First-principles data

formula & symmetry & theory & remark & volume [A^3/atom] \\
\hline
ordered AlTe0.5S0.5 & P4/mmm, No. 123 & hybrid DFT (HSE06) & - & 21.1 \\
BaCaCdPBi & Cmc21, No. 36 & hybrid DFT (HSE06) & - & 30.8 \\
ZrS2 & P21/m, No. 11 & r2SCAN+rVV10 & - & 20.3 \\
Ni2Co3V & C2/m, No. 12 & SevenNet-0 (machine-learned potential) & doubtful: it relaxed to a cell whose proportions differ from the given one's by over 8% & 10.8 \\